Formula  Space group  System  Functional  Remark  Result
Mg2Cr3SbS8  R-3m  -  HSE06  -  computed least direct gap 1.16 eV; computed band gap with spin-orbit coupling 1.07 eV
Y3TaO4Br6  P6_3/m, #176  no spin  r²SCAN+rVV10  -  computed least direct gap 2.81 eV
CrGeO4  I41md  -  HSE06  -  computed least direct gap 1.25 eV; density 5.63 g/cm³; energy above competing phases 51 meV/atom
CsNdZnTe3 (cesium neodymium zinc telluride)  Cmcm, #63  -  HSE06  4f levels left out  computed least direct gap 2.10 eV; computed band gap with spin-orbit coupling 1.87 eV